We ran MACE-MPA-0 (machine-learned potential) on Lu1 O3 Sc1 [R3] and found that its ΔHf is -3.7 eV per atom.